Calculated properties

Within r²SCAN+rVV10, Bi substituting for Sn in Zr3SnO8 (space group P-43m) (1 in 4) is found to have a net spin moment of the cell of 1 μB and a largest spin moment on one atom of 0.155 μB.